Simulation summary

At the rev-vdW-DF2 level, SiHBr3 adsorbed on Si-terminated C49-TiSi2(021) (axes a < c < b) shows a longest bromine-silicon bond length in the adsorbate of 2.22 Å and a length of the Si–H bond in the adsorbed state of 1.48 Å.